First-principles data

With r2SCAN+rVV10, we obtain for the (100) surface of ordered BiTe<sub>0.5</sub>S<sub>2.5</sub> in No. 59 a γ<sub>surf</sub> of 0.33 J/m2. With the study of adsorption in the RPA (on RPBE's orbitals and structures), we obtain for the (001) surface of GaYZr in No. 139 an energy of on-top CO relative to the most favourable alternative site in the random-phase approximation of 0.60 eV. With DFT-PBEsol, we obtain for the (010) surface of Zr4N in Cmce a γ<sub>surf</sub> of 1.73 J/m2. Calculations on rock salt HRh with DFT-r2SCAN yield a bulk modulus B<sub>0</sub> of 242 GPa. With derived from HSE06, and from the study of doping limits (r2SCAN, against HSE06's band edges), we obtain for Ga<sub>4</sub>In<sub>2</sub>O<sub>9</sub> in No. 165 a Fermi energy range ΔE<sub>F</sub> between the two doping limits of 3.29 eV. With DFT-r2SCAN, we obtain for CuS<sub>2</sub>Sc in No. 156 a bulk modulus B<sub>0</sub> of 91 GPa. Calculations on P<sub>2</sub>Se<sub>6</sub>Zn<sub>2</sub> in No. 12 with r2SCAN+rVV10 yield a shear modulus of 18 GPa and a Young's modulus E of 45 GPa. Calculations on Cd<sub>8</sub>HgMg<sub>3</sub>Te<sub>12</sub> in No. 1 with HSEsol yield a formation energy of -0.64 eV atom⁻¹. With r2SCAN0, we obtain for Al<sub>7</sub>NiO<sub>24</sub>Y<sub>8</sub> in No. 2 (remark: the magnetic order is undecided) a magnetization M of 0.03 μB per atom. With DFT-r2SCAN, we obtain for NNb in No. 225 (without spin polarization) a crystal density of 8.27 g/cm^3, an E<sub>coh</sub> of 6.72 eV atom⁻¹ and a total density of states (TDOS) at E<sub>F</sub> of 0.427 per eV per atom. Experiment gives NNb (NaCl type, Fm-3m) a cohesive energy of 7.49 eV per atom. Experiment gives NNb (δ, cubic, B1 (rock-salt), Fm-3m) a density of 8.47 g/cm³ (calculated from X-ray lattice constants). With HSE06+D3, we obtain for Zn2AlO2N in Cmc21 a calculated VBM–CBM gap of 3.38 eV. Calculations on SnC<sub>6</sub>P<sub>2</sub>H<sub>18</sub>Cl<sub>4</sub> in No. 14 with DFT-r2SCAN yield a calculated VBM–CBM gap of 3.78 eV. With DFT-r2SCAN, we obtain for Co<sub>5</sub>Fe in No. 164 an average surface energy of the equilibrium crystal shape of 2.59 J/m2, a flatness of the equilibrium crystal habit of 1, an elongation of the equilibrium crystal shape of 1, a sphericity of the equilibrium crystal shape of 0.96 and a formation energy of a 5-nanometer particle of 0.160 eV atom⁻¹. With r2SCAN+U, we obtain for tetragonal CoNa2O7P2 in P-42_1m, no. 113 a formation energy of -2.34 eV atom⁻¹. Calculations on As<sub>3</sub>LaZn<sub>3</sub> in No. 62 with r2SCANh yield a formation energy of -0.76 eV atom⁻¹. Calculations on ordered Ga<sub>0.2</sub>Al<sub>0.8</sub>As in No. 44 with DFT-HSE06 yield a calculated minimum direct band gap of 2.12 eV and a calculated band gap with SOC of 1.97 eV. With DFT-r2SCAN, we obtain for the (001) surface of Li<sub>2</sub>O<sub>3</sub>Pd in No. 12 a γ<sub>surf</sub> of 1.04 J/m2. Calculations on La15Cu16AlO48 in R3 with r2SCAN+U yield a largest local moment of 0.80 Bohr magnetons and a spontaneous magnetization of 0.00 T. Calculations on GeO<sub>5</sub>Pb<sub>3</sub> in No. 4 with DFT-HSE06 yield a calculated minimum direct band gap of 3.41 eV. Calculations on CuZn3InS5 in C2221 with DFT-HSE06 yield a calculated VBM–CBM gap of 2.19 eV. Calculations on F<sub>11</sub>Hf<sub>2</sub>Nd in No. 72 with DFT-r2SCAN yield a bulk modulus B<sub>0</sub> of 92 GPa. With DFT-r2SCAN, we obtain for Cu<sub>3</sub>Ga<sub>2</sub>Pr in No. 65 a shear modulus of 54 GPa and a Young's modulus E of 138 GPa. With DD-RSH-CAM with spin-orbit coupling, we obtain for Ca<sub>2</sub>Ge<sub>7</sub>O<sub>16</sub> in No. 117 a calculated VBM–CBM gap of 7.09 eV. Experimentally, it has an optical gap of 5.5 eV (powder, diffuse reflectance). Calculations on the (201) surface of GeLa<sub>4</sub>Te<sub>3</sub> in No. 65 with r2SCAN+rVV10 yield a WF of 2.91 eV.